Calculations on In$_{2}$Ga$_{3}$N$_{5}$ (No. 160) with MACE-MPA-0 (machine-learned potential) yield an energy of formation of -0.22 eV/atom.
Calculations on W$_{4}$MoN$_{5}$ (No. 187) with PET-OMat-S (machine-learned potential) yield an energy of formation of -0.25 eV/atom.
Calculations on CdHg$_{4}$Se$_{5}$ (No. 44) with DFT (LDA) yield an energy of formation of -0.28 eV/atom.
Calculations on Na$_{2}$CaSe$_{2}$ (No. 72) with DFT-PBEsol yield an energy of formation of -1.27 eV/atom.
Calculations on Ti$_{2}$CSi (No. 59) with LAK (remark: doubtful: it includes the strain energy of another functional's geometry) yield an energy of formation of -0.54 eV/atom.
With DFT-r2SCAN, we obtain for sillimanite (Al2SiO5) (Pnma) an energy of formation of -3.26 eV/atom. As measured, Al2SiO5 (Pnma) has a formation enthalpy of -2587.8 kJ/mol (sillimanite, 298 K).
Calculations on Cu$_{2}$SnGeO$_{6}$ (No. 146) with MACE-MPA-0 (machine-learned potential) yield an energy of formation of -1.24 eV/atom.
With DFT-PBEsol, we obtain for LaYSc$_{8}$Ga$_{2}$N$_{12}$ (No. 12) an energy of formation of -1.50 eV/atom.
With DFT-PBEsol, we obtain for Pb$_{3}$HfZr$_{2}$Se$_{9}$ (No. 156) an energy of formation of -0.82 eV/atom.
With DFT-PBE, we obtain for LaCo$_{4}$Si$_{12}$ (No. 204) an energy of formation of -0.18 eV/atom.
Calculations on NaLaHf$_{2}$O$_{6}$ (No. 44) with DFT-PBEsol yield an energy of formation of -3.38 eV/atom.
Calculations on Ga$_{2}$B$_{3}$As$_{5}$ (No. 160) with PET-MAD-S 1.6 (machine-learned potential) yield an energy of formation of -0.05 eV/atom.